Computed values

crystal; space group; method; result
SnCo₂Y₂C; Immm; DFT (r2SCAN); "Im ε_inter at ħω = 3 eV 6.3; Im ε_inter at ħω = 5 eV 8.5"
HgCu₂GeTeSe₃; Cm; r2SCAN+rVV10; "Im ε_inter at ħω = 0.5 eV 4.5; Im ε_inter at ħω = 0.75 eV 4.9; Im ε_inter at ħω = 1 eV 5.8; Im ε_inter at ħω = 1.25 eV 7.6; Im ε_inter at ħω = 1.5 eV 11; Im ε_inter at ħω = 2 eV 7.2"
Ga₃Zr₁₀Sb₃; P6̄2m; DFT (r2SCAN); "Im ε_inter at ħω = 0.5 eV 41; Im ε_inter at ħω = 0.75 eV 34; Im ε_inter at ħω = 1 eV 27; Im ε_inter at ħω = 1.25 eV 26; Im ε_inter at ħω = 1.5 eV 26; Im ε_inter at ħω = 2 eV 22"
ZnAuGe; F4̄3m; DFT (r2SCAN); "Im ε_inter at ħω = 0.5 eV 41; Im ε_inter at ħω = 0.75 eV 20; Im ε_inter at ħω = 1 eV 13; Im ε_inter at ħω = 1.25 eV 13; Im ε_inter at ħω = 1.5 eV 15; Im ε_inter at ħω = 2 eV 14"
In₂Pt₉Zr; P4/mmm; DFT (r2SCAN); "Im ε_inter at ħω = 0.5 eV 31; Im ε_inter at ħω = 0.75 eV 40; Im ε_inter at ħω = 1 eV 36; Im ε_inter at ħω = 1.25 eV 24; Im ε_inter at ħω = 1.5 eV 27; Im ε_inter at ħω = 2 eV 41"
Ca2RhIr3Ge4; P-4m2; DFT (r2SCAN); "Im ε_inter at ħω = 3 eV 9.6; Im ε_inter at ħω = 5 eV 5.5"
SnBa₅Cl₅; C2/m; r2SCAN+rVV10; "Im ε_inter at ħω = 3 eV 2.5; Im ε_inter at ħω = 5 eV 1.6"
BiAg₂Te₃; Cmcm; r2SCAN+rVV10; "Im ε_inter at ħω = 3 eV 12; Im ε_inter at ħω = 5 eV 5.0"
alpha-ThSi2-type LaGe2; I41/amd; DFT (r2SCAN); "Im ε_inter at ħω = 0.5 eV 90; Im ε_inter at ħω = 0.75 eV 47; Im ε_inter at ħω = 1 eV 36; Im ε_inter at ħω = 1.25 eV 32; Im ε_inter at ħω = 1.5 eV 28; Im ε_inter at ħω = 2 eV 18"
Sn₂Co₂Hf₇; Imm2; DFT (r2SCAN); "Im ε_inter at ħω = 3 eV 15; Im ε_inter at ħω = 5 eV 10"
Sn₂InSc; P4/mmm; DFT (r2SCAN); "Im ε_inter at ħω = 3 eV 15; Im ε_inter at ħω = 5 eV 6.0"
AuNi₄La₂P₃; P4̄m2; DFT (r2SCAN); "Im ε_inter at ħω = 3 eV 11; Im ε_inter at ħω = 5 eV 9.0"
EuGaGe; P63/mmc; DFT (r2SCAN); "Im ε_inter at ħω = 3 eV 15; Im ε_inter at ħω = 5 eV 8.5"
Ca3Pt2Si4; C2/m; DFT (r2SCAN); "Im ε_inter at ħω = 3 eV 8.6; Im ε_inter at ħω = 5 eV 6.4"
InPtGe; P4/nmm; DFT (r2SCAN); "Im ε_inter at ħω = 3 eV 9.9; Im ε_inter at ħω = 5 eV 6.6"
Zn₅Zr₄La; P4/mmm; DFT (r2SCAN); "Im ε_inter at ħω = 0.5 eV 56; Im ε_inter at ħω = 0.75 eV 37; Im ε_inter at ħω = 1 eV 31; Im ε_inter at ħω = 1.25 eV 28; Im ε_inter at ħω = 1.5 eV 26; Im ε_inter at ħω = 2 eV 24"